First-principles data

When WS2:Nb (N_Nb = 10^15.7 cm⁻³, T_growth = 775 °C, anion share = 0.6) is calculated with VASP (PBEsol with hybrid band edges) (remark: an upper limit), the log₁₀(compensating charge density/cm⁻³) is 12.
We ran HSE (33% exact exchange) defect energies in mass action on GaAs:Zn (N_Zn = 10^18.24 cm⁻³, T_growth = 420 °C, anion share = 0.6) (remark: an upper limit) and found that its log₁₀(compensating charge density/cm⁻³) is 12.
We ran VASP (PBEsol) on Cu2O:Na (N_Na = 10^17 cm⁻³, T_growth = 450 °C, anion share = 0.5) (remark: an upper limit) and found that its log₁₀(compensating charge density/cm⁻³) is 12.
We ran our DFT code (r2SCAN) on B-doped Si (10^19.71 cm⁻³) grown at 1200 °C (remark: an upper limit) and found that its log₁₀(compensating charge density/cm⁻³) is 12.